optB88-vdW//rev-vdW-DF2 gives CH3OH* → CH2OH* + H* on Al/Ir-terminated IrAl(110) (remark: not checked against measurements) a reaction energy relative to isolated adsorbed species, without coadsorbate interactions of -0.21 eV. r2SCAN ΔSCF on r2SCAN+rVV10 geometries predicts that an F atom (bonded to Ta; F-Ta 1.87 Å; one of 4 alike) of intact adsorbed TaF5 on SiO2 (amorphous, 4.1 surface OH per nm²) (adsorbed at an areal density of 0.69/nm²) (remark: not checked against measurements; one small patch, and a learned potential made the glass; the surface is metastable, as it has a lower form) has a F 1s binding energy shift vs. Ta-bonded F in gaseous TaF5 (F–Ta bond length 1.84 Å) of -1.97 eV, an initial-state part of the F 1s shift (relative to F bonded to Ta in gaseous TaF5, 1.84 Å from its heavy neighbour) of -1.23 eV and a final-state (screening) part of the F 1s shift (relative to F bonded to Ta in gaseous TaF5, 1.84 Å from its heavy neighbour) of -0.74 eV. r2SCAN+rVV10 predicts that an N atom (in NH; bonded to H, and to N and Si of the surface) of reacted NH (turned into H3N2 (with NH2 from the slab, on Si)) on β-Si3N4(0001) surface with 6.0 NH2 and 6.0 NH groups per nm² (adsorbed at an areal density of 0.67/nm²) (remark: other products may be lower) has a d_N-H of 1.02 Å, an adsorbate–surface N–N bond length of 1.43 Å, a distance from adsorbate N to the bonded surface Si atom of 1.74 Å and a z coordinate relative to the highest non-hydrogen atom of the slab without adsorbate of 0.1 Å. r2SCAN+rVV10 gives atomic H adsorbed on bare β-Mo2N(001) (coverage 0.69 per nm²) (remark: the surface is metastable, as it has a lower form) a closest bonding distance of adsorbate H to surface Mo of 2.10 Å.